Computed values

T-phase (P42/nmc) HfO2 (001) film with 2 layers of metal ions and vacuum on both sides, indices w.r.t. 3.6×3.6×5.2 Å cell, O swapped for 2 F on both sides, 2× per side per 25 Å²
functional: LDA on r2SCAN+rVV10 geometries
remark: not checked against measurements; the film left that phase as it relaxed, and what it became depends on the search; the bare film was held to its symmetry
reaction energy ΔE_r of the pristine film with HF, releasing H2O, per O replaced by 2 F (negative if favourable): -2.459 eV

freestanding (001)-oriented ZrO2 thin film 6 cation layers thick, cut from the ferroelectric orthorhombic Pca2_1 phase, c as polar axis, N and F replacing O on the (+) and (−) surfaces respectively, 1 each per 27 Å² cell
functional: r2SCAN+rVV10
remark: not checked against measurements; rough, as the bare film leaves this phase
energy change from the bare film (per pair of charges put on the faces, taking up HF and NH3 and giving off H2O, negative if favorable): 1.771 eV

freestanding (111)-oriented Hf0.5Zr0.5O2 thin film 5 cation layers thick, cut from the ferroelectric orthorhombic Pca2_1 phase, P ∥ c, alternating Hf/Zr planes, 3 H2O(ads)/45 Å² on each face
functional: LDA on r2SCAN+rVV10 geometries
remark: the same calculation in r2SCAN+rVV10 missed its lab check; includes the effect of the field from its faces' net charge
adsorption energy per H2O relative to the bare film (negative if favorable): -1.682 eV